Crystal; Symmetry; Case; Theory; Average nearest-neighbor distance [Å]; Mean distance between the tin site and the 6 closest atoms [Å]
MgSn4Se5; C2/m; on the lattice of MgPb4Se5; HSE06 hybrid DFT; 2.841; 3.074